Computed values

When the reactant complex of the gas-phase protolysis WH2Cp2 + CH3C(O)OH → WH2(CH3C(O)O)Cp + CpH (multiplicity = 1) is calculated with PW6B95-D3(BJ)//ωB97X-D3(BJ) (remark: not checked against measurements), the ΔH(298 K) relative to separated reactants is -36.8 kJ mol⁻¹.
When Co dopant at the coincidence-site-lattice interface between Ir(111) and two stacked graphene sheets (area per solute 0.83 nm², commensurate at 13:16 surface cells, twist angle of 13.9°, in-plane strains of -0.5% and -0.5% in the graphene) is calculated with r2SCAN+rVV10 (remark: the same calculation in r2SCAN missed its lab check; an idealized interface, with no sites tried inside the graphene), the change in work of separation per solute atom (Rice-Wang model, solute left on the graphene surface, negative for embrittlement) is 4.19 eV and the per-area change in the work of separation for a solute on the graphene fracture surface is 0.81 J/m².
We ran r2SCAN+rVV10 on Eu-substituted polar orthorhombic HfO2 with Eu on 12.5% of cation sites and 3.12% of the O sites vacant to compensate it (stress-free cell, one SQS of composition Hf28Eu4O62, uniform +P to -P reversal, polar ↔ spacer layers) (remark: not checked against measurements) and found that its energy barrier for polarization reversal is 51.0 meV per formula unit, its energy of the polarization-reversed state with respect to the starting state, for a fixed dopant arrangement is 46.2 meV per formula unit and its spontaneous polarisation along c, taken as half the switched charge is 42.6 μC cm⁻².
When a surface Ni atom (bonded to 9 Ni, and to Cl of the adsorbate; level with the adsorbate-free surface's top heavy atom; one of 3 alike) beside reacted MoO2Cl2 (split into ClMoO2 (on Ni) and Cl (on Ni)) on adsorbate-free Ni(111) (1.20 nm⁻² coverage) is calculated with r2SCAN ΔSCF on r2SCAN+rVV10 geometries (remark: its lab check passed, but had no case like this; other products may be lower; about the mean of a spin-split line), the E_B(Ni 2p3/2) − E_B(substrate Ni 2p3/2) is -0.22 eV, the initial-state Ni 2p3/2 chemical shift referenced to the substrate signal is -0.30 eV and the final-state (screening) contribution to the Ni 2p3/2 binding energy shift from the substrate line is 0.08 eV.
We ran DD-PBE0 on O-site vacancy in amorphous quaternary In–Al–Zn–O, In:Al:Zn = 3:1:2 (mean of the values at the individual sites) (remark: a learned potential made the glass; leaves out levels buried in the valence band, so may be too shallow; some of its traps are shallow in r2SCAN, and may ionise in a larger cell) and found that its filled Kohn-Sham defect level relative to the conduction band minimum, charge 0 is -2.04 eV.
When the reaction Sr(CF3COO)* + F* → Sr vacancy + SrF(CF3COO)(g) at a top Sr atom (originally bonded to 7 F) on SrF2 surface with (111) orientation (cell area 1.29 nm²) is calculated with RPBE//r2SCAN+rVV10 (remark: not checked against measurements), the E_des of the etch product is 4.27 eV.
We ran RPBE on grain boundary diffusion of Al along the Σ5 (310)[001] symmetric tilt grain boundary in fcc Ir (remark: the same calculation in r2SCAN missed its lab check) and found that its migration energy of the Al–vacancy pair on Ir sites along [001] is 1.31 eV, its migration energy of the Al–vacancy pair on Ir sites along [1-30] is 1.47 eV, its Al interstitial(cy) migration barrier along [001] is 1.79 eV and its Al interstitial(cy) migration barrier along [1-30] is 1.41 eV.
When the reactant complex of the gas-phase protolysis CuI + HN(CH3)2 → Cu(N(CH3)2) + HI (singlet) is calculated with PBE0-D3(BJ)//ωB97X-D3(BJ) (remark: not checked against measurements), the ΔH(298 K) relative to separated reactants is -157.4 kJ mol⁻¹.
We ran r2SCAN+rVV10//rev-vdW-DF2 on the reaction AlH(iPr-amd)* → Al(iPr-amd)* + H* on Al/Cu-terminated η2-CuAl(001) (axes b < c < a) (iPr-amd: N,N'-diisopropylacetamidinate) (remark: the same calculation in rev-vdW-DF2 missed its lab check; the barrier may be far too high, as the path may not begin at the reactant's lowest pose) and found that its forward activation barrier from the adsorbed reactant is 1.09 eV.
When *N2H4 → *NH2NH + *H on Mo(321) predosed with bromine to 6.3 atoms nm⁻² (A = 1.11 nm²) is calculated with optB88-vdW//rev-vdW-DF2 (remark: the same calculation in rev-vdW-DF2 missed its lab check on clean surfaces' barriers; the barrier may be too high, as the path starts above the reactants' lowest state; any barrier to entering the layer is left out), the transition-state energy referenced to the vapor-phase reactant is -0.78 eV.
When vanadium (V, which isn't a vacancy) on Si's site in Si2N2O in Cmc21 (net spin 0 μB at charge +1 and 1 μB at charge 0) is calculated with DD-r2SCAN (remark: such values missed their lab check), the vertical emission energy for radiative capture of an electron by the defect in charge state +1 is 4.99 eV, the vertical excitation energy from the defect level to the CBM, initial charge state 0 is 6.93 eV, the vertical emission energy for radiative capture of a hole by the defect in charge state 0 is 1.11 eV and the vertical photoionization energy for hole emission from charge state +1 is 3.06 eV.
When t-phase HfO2 (P42/nmc) with 12.5% Gd (cation-site basis) and 3.12% compensating O vacancies (O-site basis) (in-plane lattice fixed to the polar phase's (111) plane at +2% biaxial strain, most stable orientation of this phase, one Hf28Gd4O62 special quasirandom structure) is calculated with DFT (LDA) (remark: the same calculation in r2SCAN+rVV10 missed its lab check; the tetragonal cell is distorted, and is tetragonal only on average), the relative energy with respect to the ferroelectric Pca2_1 film is -26.3 meV per formula unit.
When the reaction cyclo[CH(Si)CHCHCHCH]* → (Cp)* + Si* on Si-terminated Mo5Si3(110) is calculated with harmonic transition-state theory on optB88-vdW//rev-vdW-DF2 (remark: the same calculation in rev-vdW-DF2 missed its lab check on barriers), the 200 °C forward rate constant, log10(k/s⁻¹) is 3.3, the 300 °C forward rate constant, log10(k/s⁻¹) is 5.1, the 400 °C forward rate constant, log10(k/s⁻¹) is 6.3 and the log10 of the reverse rate coefficient in s⁻¹ per surface site at 300 °C, for unit coverages of the reacting species is 9.1.
We ran RPA@PBEsol//r2SCAN+rVV10 on the reaction O(surface) + H2S(g) → S(surface) + H2O(g) on initially bare tetragonal SrTiO3(001), SrO-ended, after replacing 14.9 O per nm² by S (cell area 1.21 nm²) (remark: not checked against measurements; a rebuilt layer, which a real surface needn't reach; the slab may be too thin) and found that its mean ΔE_rxn from zero up to this coverage is 0.33 eV.
When the ligand transfer F* + SiF2Cl2 → Cl* + SiF3Cl, which hands Cl to a top Hf atom (originally bonded to 5 F and 3 O) on fluorinated monoclinic HfO2(-111), with 18.3 F per nm² (1.31 nm² cell) is calculated with RPBE//r2SCAN+rVV10 (remark: r2SCAN+rVV10 missed its lab check on barriers; the barrier may be largely the molecule's release from another site; the starting site has a lower form; the surface is metastable, as it has a lower form), the energy barrier from the adsorbed state is 1.21 eV, the TS energy relative to separated reactants is 1.70 eV and the reverse barrier height referenced to the adsorbed products is 0.41 eV.
When the Ni_Cu + H_i defect complex in cubic copper (Cu) in Fm-3m (supercell, N_sites = 108) is calculated with RPBE on rescaled r2SCAN geometries (remark: not checked against measurements; only an order of magnitude, with no vibrational entropy), the equilibrium log₁₀[c_pair/(c_1 c_2)] in dilute solution at 100 °C (c_1 and c_2 for unpaired atoms, all concentrations per host atom) is 3.3 and the equilibrium log₁₀[c_pair/(c_1 c_2)] in dilute solution at 400 °C (c_1 and c_2 for unpaired atoms, all concentrations per host atom) is 2.3.
We ran rev-vdW-DF2//r2SCAN+rVV10 on the reaction H2O(g) → O(surface) + H2(g) on restructured form of adsorbate-free C54-TiSi2(001) after adsorbing 15.3 O per nm² (cell area 1.57 nm²) (remark: not checked against measurements; a rebuilt layer, which a real surface needn't reach) and found that its mean ΔE_rxn from zero up to this coverage is -1.70 eV.
We ran optB86b-vdW on r2SCAN geometries on dissolved Os in Zr in P63/mmc (remark: the same calculation in r2SCAN missed its lab check on differences between solutes) and found that its Q_vac (equilibrium, from the most stable site) is 2.94 eV.
We ran LAK on r2SCAN geometries on a Zn atom (bonded to 4 O at 1.88 to 2.05 Å) in a-In–Ga–Zn–O with cation ratio In:Ga:Zn = 3:1:1 (pristine, quenched model 7) (remark: such values missed their lab check; a learned potential made the glass) and found that its ⁶⁷Zn quadrupole coupling constant (C_Q) is 32.6 MHz.
We ran DFT-PBEsol on diffusion of the pair of substitutional Si and a vacancy on Rh sites in bulk CsCl-type RhAl (remark: not checked against measurements) and found that its energy barrier for migration is 3.45 eV.
When an O atom (bonded to 2 Ga and 1 Zn; to 3 Ga and 1 Zn without the defect; 3.29 Å from the defect) at interstitial H (charge -1; as H on metal; nearest metals Zn at 1.6 Å, Ga at 1.7 Å, Ga at 3.2 Å, Ga at 3.5 Å and Zn at 3.6 Å) in a-In–Ga–Zn–O with cation ratio In:Ga:Zn = 2:3:1 is calculated with LAK on r2SCAN geometries (remark: such values missed their lab check; a learned potential made the glass; usually not the lowest form at this charge; the sign means little, as η is near 1), the nuclear quadrupole coupling constant C_Q of ¹⁷O is 3.54 MHz.
When one Kr atom in a-ZrSiO4 (at one cell's bottleneck, in a ring of 3 Zr, 2 Si and 5 O atoms, centred 2.14 Å from the nearest atom of the undisturbed glass, closest contact Kr to O 2.56 Å) is calculated with r2SCAN+rVV10 (remark: a learned potential made the glass; bonds of the glass change), the length of the diffusive jump over the energy barrier is 5.2 angstrom, the max. net displacement of a matrix atom in the diffusion jump is 1.0 angstrom, the ΔE‡ for that one hop from the shallower to the deeper site (coarser settings) is 1.57 eV and the diffusion barrier of that individual hop from its more stable site, with coarser settings is 2.67 eV.
We ran PBEsol on HSE06 geometries on Sr incorporated on the Zr sublattice next to Nb incorporated on the Zr sublattice in monoclinic zirconium oxide in P2_1/c (charge 0, spin 1/2, about C1 symmetry, nucleus: Zr with 7 O at 2.04 to 2.32 Å, 3.91 Å from the atom with the most spin) (remark: this charge is never the stable one; the isotropic part is numerically unsure by about 3 MHz; the isotropic part lacks core polarization) and found that its isotropic hyperfine parameter a for zirconium-91 is -4.30 MHz.
We ran RPBE//r2SCAN+rVV10 on the reaction Sn* + 4 F* + NH3(g) → Sn vacancy + SnF3(NH2)(g) + HF(g) at a top Sn atom (originally bonded to 6 F) on SnF4 surface with (001) orientation (cell area 1.65 nm²) (remark: r2SCAN+rVV10 missed its lab check on which materials etch) and found that its ΔE_rxn per atom removed (overall reaction) is 1.79 eV.
We ran DFT (r2SCAN) on InAs in F-43m (in uniaxial strain normal to (100), lateral lattice held) and found that its bond distance r_In–As (bond with the largest elongation, ε_tensile = 0%) is 2.646 angstrom, its bond distance r_In–As (bond with the largest elongation, ε_tensile = 1.2%) is 2.656 angstrom, its bond distance r_In–As (bond with the largest elongation, ε_tensile = 3%) is 2.672 angstrom, its bond distance r_In–As (bond with the largest elongation, ε_tensile = 6%) is 2.700 angstrom, its bond distance r_In–As (bond with the largest elongation, ε_tensile = 9%) is 2.727 angstrom and its bond distance r_In–As (bond with the largest elongation, ε_tensile = 12%) is 2.756 angstrom.
We ran r2SCAN molecular dynamics on one impact of a neutral 15 eV Ar atom on W(110) with 14.2 nm⁻² of O added to the clean surface (incident along the normal, aimed at a point 0.1 Å from the middle of the widest gap between the top atoms, on a line that passes 1.47 Å from O 1.2 Å above the top and 1.59 Å from O 1.2 Å above the top, slab at 0 K) (remark: one trajectory, not a mean) and found that its kinetic energy of the remaining atoms at the end of the simulation (273 fs) is 3.66 eV, its final potential energy gain after 273 fs is 3.84 eV and its final energy loss to the surrounding solid through damping after 273 fs is 1.15 eV.
When cerium-doped HfO2, orthorhombic, space group Pbcn (No. 60), 12.5% cation-site doping (in-plane lattice fixed to the polar phase's (001) plane at -2% biaxial strain, most stable orientation of this phase, one Hf28Ce4O64 special quasirandom structure) is calculated with HSE06 on r2SCAN+rVV10 geometries (remark: not checked against measurements), the relative energy with respect to the ferroelectric Pca2_1 film is -27.9 meV per formula unit.
We ran ωB97M-V/SMD//B3LYP-D4 on the TS2 structure for aqueous-phase In–As scission of In(OH)2(H2O)-AsH2 (a molecular model of InAs) by the OH⁻ anion (1 further explicit water, etchant at 1 mol/L, hydrolysis; at this point: H transfer) and found that its Wiberg bond order between the central In and the leaving As is 0.03, its intrinsic atomic orbital (IAO) charge on the In center is 1.56 e and its partial charge on the leaving arsenic from intrinsic atomic orbital analysis is -0.38 e.
We ran ωB97X-D3(BJ) on gaseous Cr(CO)4(NH3)⁻ (doublet, anion of: amminetetracarbonylchromium) and found that its widest C–Cr–N angle is 170 deg.
When Na incorporated on the Mg sublattice next to Li incorporated on the Mg sublattice in magnesia (MgO) (charge 0, spin 1, about C2v symmetry, nucleus: O with 4 Mg at 2.03 to 2.15 Å and 1 Na at 2.27 Å, with the most spin, mean of 2 alike) is calculated with PBEsol on HSE06 geometries (remark: HSE06, which gave the structure, may spread the hole too far), the isotropic hyperfine parameter a for ¹⁷O is -7.43 MHz, the ¹⁷O anisotropic hfi parameter (A∥ − a)/2 is -27.3 MHz, the ¹⁷O quadrupole coupling constant is -6.77 MHz and the integrated spin magnetization in the atom's Voronoi volume is 0.427 electrons.
We ran transition-state theory on r2SCAN+rVV10 on the etch step (*Ge)Ge(OH)3 + H2O(g) → *GeH + Ge(OH)4(g) (H2O breaking the last Ge-Ge back bond; once the site has reacted with 2 H2O) on (2×1) Ge(100) with one hydrogen atom chemisorbed on each atom of the surface dimers (in-plane cell area of 1.28 nm²) (remark: this method missed its lab check on barriers) and found that its common logarithm of the rate in s⁻¹ per empty site for crossing the barrier from the gas at 1 Torr and 25 °C is -18.0, its common logarithm of the rate in s⁻¹ per empty site for crossing the barrier from the gas at 1 Torr and 250 °C is -9.4, its common logarithm of the rate in s⁻¹ per empty site for crossing the barrier from the gas at 1 Torr and 600 °C is -4.8, its log₁₀[k(25 °C)/s⁻¹] for reaction from the adsorbed complex is -15.3, its log₁₀[k(250 °C)/s⁻¹] for reaction from the adsorbed complex is -3.7 and its log₁₀[k(600 °C)/s⁻¹] for reaction from the adsorbed complex is 2.4.
We ran hybrid DFT (HSE06) on an O vacancy near the interface of SiO2 on the polar faces of Al0.25Ga0.75N (1.0 Å into the amorphous SiO2 from interface 1, the metal face, (0001), of Al0.25Ga0.75N against SiO2, at a site bonded to 1 Al + 1 Si) (remark: one site in one model) and found that its total spin magnetisation in charge state +1 is 1 Bohr magnetons, its minimum Si-Al distance across the vacancy (q = +1) is 3.27 angstrom and its largest atomic Hirshfeld spin population, on Si, charge state +1 is 0.43 Bohr magnetons.